Computed values

Co2 Sr1 Zr1 (P4/mmm) (on the lattice of CaZrCo2) was studied in PBEsol+SOC, where its net magnetization equals 0.1 μB per atom.

F6 Hf1 V1 (Fm-3m) (on the lattice of HfNbF6) was studied in DFT-HSE06, where its net magnetization equals 0.4 μB per atom.

Within HSE06+D3(BJ), vanadium oxymonochloride (C2/m) is found to have a net magnetization of 0.7 μB per atom.

When unstrained LaFeO3 (orthorhombic perovskite, Pnma) is measured, the saturation moment per atom is 0.0088 μB (single crystal, in a saturating field, weak ferromagnetic moment of canted antiferromagnet, bulk). Within r²SCAN+rVV10, rhombohedral lanthanum iron oxide (-3% uniaxial strain along [0001]) is found to have a net magnetization of 0.9 μB per atom.

Fe5 Ga1 (C2/m) (+0.8% uniaxial strain along [010]) was studied in DFT-r2SCAN, where its net magnetization equals 2.1 μB per atom.

Co1 Mo1 N2 (P63mc) was studied in DFT-HSE06, where its net magnetization equals 0.7 μB per atom.

Ag2 Te4 V1 Zn1 (I-4) was studied in PBEsol+SOC, where its net magnetization equals 0.1 μB per atom.

SrRuO4F (C2/m) was studied in DFT-r2SCAN, where its net magnetization equals 0.1 μB per atom.

Within DFT-r2SCAN, C1 Cr1 Fe2 Sn1 (P4/mmm) (-3% uniaxial strain along [001]) is found to have a net magnetization of 1.2 μB per atom.

Co1 Fe3 Ni2 (C2/m) was studied in PBEsol+SOC, where its net magnetization equals 1.7 μB per atom.

Er2 O2 Sb1 (I4/mmm) (on the lattice of La2SbO2) was studied in DFT-r2SCAN, where its net magnetization equals 1.2 μB per atom.

S4 Se6 Ti2 V3 (P3m1) was studied in DFT (LDA), where its net magnetization equals 0.1 μB per atom.

Au3 Ru1 (P-6m2) was studied in HISS, where its net magnetization equals 0.6 μB per atom.

Co4 Fe3 Ge1 (P4/mmm) (at 2 GPa) was studied in DFT (LDA), where its net magnetization equals 1.8 μB per atom.

ordered CoPt4Zn0.5Cd0.5 (I4/mmm) (at 10 GPa) was studied in MVS, where its net magnetization equals 0.5 μB per atom.

Within DFT-HSE06, Cu1 Mn1 Zn6 (P4/mmm) (+2% biaxial strain in the (001) plane) is found to have a net magnetization of 0.5 μB per atom.

Within AM05, Al2 Hf1 Mn3 (P4/mmm) (+1.8% shear strain between [100] and [001]) is found to have a net magnetization of 1.2 μB per atom.

MgCdHgMnO4 (Cm) was studied in DFT-HSE06 (remark: not the ground state), where its net magnetization equals 0.6 μB per atom.

Within DFT-HSE06, Br5 Ni1 Rb2 (I4mm) is found to have a net magnetization of 0.1 μB per atom.

Ir1 O4 Pd1 (Cmmm) (+1.5% biaxial strain in the (001) plane) was studied in DFT-PBEsol, where its net magnetization equals 0.1 μB per atom.

NaMoCl6 (R-3) (+1% uniaxial strain along [0001]) was studied in DFT-PBEsol, where its net magnetization equals 0.1 μB per atom.

Fe3 In1 Sn2 (P6/mmm) was studied in WC (remark: not the ground state), where its net magnetization equals 1.0 μB per atom.

Within DFT-PBEsol, gadolinium orthoaluminate (R-3c) is found to have a net magnetization of 1.4 μB per atom.

Within OFR2, Mg1 Mn1 Pt2 (Cmmm) is found to have a net magnetization of 1.1 μB per atom.